Within DFT (r2SCAN), Au$_{4}$La$_{3}$Ba (Pm) is found to have a density of states at the Fermi level with spin-orbit coupling of 0.89 per eV per atom.
Within DFT (r2SCAN), TlNaF$_{4}$ (P3$_{1}$21) is found to have a mean atomic volume of 13.2 A^3/atom.